Simulation summary

non-crystalline In–Ga–Zn oxide with [In]:[Ga]:[Zn] = 1:1:2, O atom (bonded to 1 In and 3 Zn; 2.63 Å from the defect) at an O vacancy holding one H (charge +1; as H on metal; the missing O was bonded to 1 In and 2 Zn; nearest metals Zn at 1.8 Å, In at 2.0 Å, Zn at 2.8 Å, Zn at 2.9 Å and Zn at 3.0 Å) by DFT (r2SCAN) (remark: not checked against measurements; a learned potential made the glass; without the cell's charged background, about 0.2 eV higher per unit of positive charge; with the core hole its sign may differ) => O 1s BE shift (initial state only) vs. mean O BE of the defect-free film -0.32 eV, initial-state O 1s core-level shift (CLS) from the same atom's binding energy in the pristine structure 0.12 eV
InGaZnO4 with an amorphous structure, O atom (bonded to 2 In, 1 Ga and 1 Zn; 3.74 Å from the defect) at interstitial H (charge +1; as a hydroxyl; nearest metals In at 2.5 Å, In at 2.7 Å, In at 2.7 Å, Ga at 2.7 Å and Ga at 2.8 Å) by DFT (r2SCAN) (remark: not checked against measurements; a learned potential made the glass; without the cell's charged background, about 0.2 eV higher per unit of positive charge; with the core hole its sign may differ) => O 1s BE shift (initial state only) vs. mean O BE of the defect-free film 0.34 eV, initial-state O 1s core-level shift (CLS) from the same atom's binding energy in the pristine structure 0.05 eV
non-crystalline In–Ga–Zn oxide with [In]:[Ga]:[Zn] = 2:3:1, O atom (bonded to 1 In and 2 Ga; 3.91 Å from the defect) at interstitial H (charge -1; as H on metal; nearest metals Ga at 1.6 Å, In at 2.2 Å, Ga at 3.0 Å, Zn at 3.0 Å and Ga at 3.3 Å) by DFT (r2SCAN) (remark: not checked against measurements; a learned potential made the glass; usually not the lowest form at this charge; includes a lasting rearrangement of the glass; without the cell's charged background, about 0.2 eV higher per unit of positive charge; with the core hole its sign may differ) => O 1s BE shift (initial state only) vs. mean O BE of the defect-free film -0.10 eV, initial-state O 1s core-level shift (CLS) from the same atom's binding energy in the pristine structure -0.27 eV
non-crystalline In–Ga–Zn oxide with [In]:[Ga]:[Zn] = 1:2:1, O atom (bonded to 2 Ga and 1 Zn; 2.70 Å from the defect) at an O vacancy (charge +2; the missing O was bonded to 1 In and 2 Ga; nearest metals In at 1.8 Å, Ga at 2.1 Å, Ga at 2.9 Å, Zn at 3.2 Å and Ga at 3.3 Å) by DFT (r2SCAN) (remark: not checked against measurements; a learned potential made the glass; without the cell's charged background, about 0.2 eV higher per unit of positive charge; with the core hole its sign may differ) => O 1s BE shift (initial state only) vs. mean O BE of the defect-free film 0.59 eV, initial-state O 1s core-level shift (CLS) from the same atom's binding energy in the pristine structure 0.47 eV